Computed values

r2SCAN meta-GGA predicts that CaN5Zr4 (I4/m) has a net magnetic moment μ of 0.00 Bohr magnetons per atom.